CoInSn (P4/nbm), 2 + 2 superlattice
functional: PBEsol
volume per atom: 17.9 Å3/atom

MgCdSc4O2 (R-3m, rhombohedral), superlattice period 2 + 2
functional: SevenNet-l3i5 (machine-learned potential)
remark: doubtful: it relaxed to a cell whose proportions differ from the given one's by over 8%
volume per atom: 17.0 Å3/atom

WRh2Cu (I4/mmm)
functional: PET-OMat-S (machine-learned potential)
volume per atom: 13.9 Å3/atom

Re2AlGaSi2 (P4mm, tetragonal), superlattice period 1 + 1
functional: r²SCAN-L
volume per atom: 13.6 Å3/atom